First-principles data

compound  space group  system  method  remark  result
Al₂Cu  #140  phosphorus on the copper site (P_Cu)  RPBE  not checked against measurements  formation energy relative to the most stable P site in the extreme Cu-rich limit, where a native defect has zero formation energy 0.82 eV; formation energy relative to the most stable P site in the extreme Al-rich limit, where a native defect has zero formation energy 0.00 eV; ΔE_f relative to the most stable P site (midpoint chemical potentials) 0.25 eV
Ge  -  pair made of a fluorine interstitial defect and phosphorus at a substitutional site (Fᵢ–P_Ge), at the measured lattice, charge 0, atom: Ge with 1 F at 2.06 Å, 3 Ge at 2.46 Å and 1 P at 2.62 Å, 2.1 Å from the defect  PBEsol ΔSCF on r2SCAN geometries  such values missed their lab check; one k-point can split like atoms by about 0.3 eV  change in germanium 2p binding energy from its perfect-crystal value 0.22 eV
adsorbed SiH₃OH on Mo(321)  -  -  rev-vdW-DF2  this method missed its lab check on binding energies; some starts fell apart, so it may be short-lived  ΔG of adsorption at 200 °C and a pressure of 10 Pa, harmonic adsorbate model -1.08 eV; ΔG of adsorption at 300 °C and a pressure of 10 Pa, harmonic adsorbate model -0.80 eV; ΔG of adsorption at 400 °C and a pressure of 10 Pa, harmonic adsorbate model -0.53 eV
a vacancy of O at the 180° domain wall on (100) in polar orthorhombic (Pca21) Hf0.5Zr0.5O2  -  with the tetragonal pattern kept and the polar layers in register, cations ordered in planes that alternate along c, charge 0, defect at (0.25, 0.75, 0.25) of the non-polar parent's cell, 3-fold O site, one defect per 51 Å² of wall  r2SCAN on r2SCAN+rVV10 geometries  not checked against measurements  magnitude of the defect energy difference between the two domains 0.021 eV
amorphous In-Ga-Zn oxide (In:Ga:Zn = 2:1:1)  -  In atom (neighbours O at 2.06, 2.09, 2.10, 2.22 and 2.35 Å; nearest metal Ga at 3.12 Å), defect-free, quenched sample 4  r2SCAN ΔSCF  not checked against measurements; a learned potential made the glass  indium 3d core-level binding energy minus its mean value in the film without defects 0.14 eV
amorphous SiO₂ with 4.1 OH/nm²  -  tricarbonyl(cycloheptatriene)molybdenum adsorbed on a full inhibitor layer of (dimethylamino)trimethylsilane (bound by SiMe3(NMe2) + H* → SiC3H9* + C2H7N; 2.8 per nm²), 1.45 nm² slab cell, gas phase at 10 Pa  transition-state theory on ωB97M-V//r2SCAN+rVV10  not checked against measurements; one patch of a glass that a learned potential made; the slab has a lower form; with estimated vibrations  log10 of the equilibrium fractional coverage of the molecular (non-dissociated) precursor state at 250 °C, ignoring its reactions -8.2
Ru(C₂H₅)* → Ru(C₂H₄)* + H* on Ru(101̄1)  -  -  optB88-vdW//rev-vdW-DF2  the same calculation in rev-vdW-DF2 missed its lab check; the barrier may be too low, as DFT didn't follow the whole path  activation energy from the adsorbed reactant 0.37 eV
gas-phase ion-pair formation e⁻ + ZrCl3(OEt) → ZrCl2(OEt)⁺ + Cl⁻ + e⁻  -  -  r2SCAN-D4//ωB97X-D3(BJ)  not checked against measurements  thermochemical threshold at 0 K 8.45 eV
single Cr atom on free-standing monolayer 1H-MoS₂ with a V_MoS3 vacancy complex (one Mo and three neighbouring S, cut from the upper face)  -  -  rev-vdW-DF2 on r2SCAN+rVV10 geometries  not checked against measurements; leaving the opening costs more  activation energy for passing through the sheet from above, starting from the landing site 0.13 eV; through-sheet diffusion barrier from below, starting at the landing site 0.03 eV
single Pb atom on freestanding pristine monolayer NbS₂ in the 1H phase  -  adsorbed state, 48-atom supercell of the sheet  rev-vdW-DF2  -  work function on the side with the atom 5.23 eV
amorphous WO3 with 4.1 OH per nm² (a model of tungsten's native oxide)  -  reaction OH* + BuPO3H2 → O2P(OH)Bu* + H2O (BuPO3H2 = butylphosphonic acid), 1.46 nm² cell  HSE06-D3(BJ)//r2SCAN+rVV10  not checked against measurements; one patch of a glass that a learned potential made  reaction energy including product desorption, relative to the separated reactants -1.42 eV
Cu occupying Al sites at a symmetric tilt boundary in CsCl-type RuAl (Σ = 5, boundary plane (310), tilt axis [001])  -  1.18 solute atoms/nm²  r2SCAN + Landauer transport  this method missed its lab check on pure metals' clean boundaries; may not be converged  solute contribution to the specific grain boundary resistance 0.090 fΩ m²; resistance-area product 2.48 fΩ m²; average probability of electron reflection 76.4 %; area-normalized Landauer conductance 0.3079 ×10¹⁵ S/m²
α-PdCl2(110)  -  reaction Pd* + CO(g) → Pd(CO)* at a top Pd atom (originally bonded to 4 Cl), 1.55 nm² cell  rev-vdW-DF2//r2SCAN+rVV10  not checked against measurements  ligand-uptake reaction energy -0.29 eV
perovskite SrTiO3 with 1 La for Sr and 1 Sc for Ti in 8 formula units  -  one quasi-random cell, stress-free, space group R3, pseudocubic axes a ≤ b ≤ c  PBEsol  not checked against measurements  cell length a 3.912 Å; b lattice parameter 3.912 Å; lattice parameter c 3.912 Å; V per formula unit 59.89 Å³; mean metal–anion–metal bridging angle between octahedra 166.1 deg; maximum deviation of the cell angles from 90° 0.1 deg
removal of one chlorine atom from an isolated CFCl₂ molecule to leave CFCl  -  -  r2SCAN-D4//ωB97X-D3(BJ)  not checked against measurements  bond dissociation energy D_0 2.82 eV
MoO₂Cl/MoSi₂(110) (tetragonal phase, Mo/Si-terminated)  -  -  detailed balance with unit sticking on rev-vdW-DF2  this method missed its lab check on binding energies  log10(k_des/s⁻¹) at 200 °C -28.2; log10(k_des/s⁻¹) at 300 °C -20.1; log10(k_des/s⁻¹) at 400 °C -14.4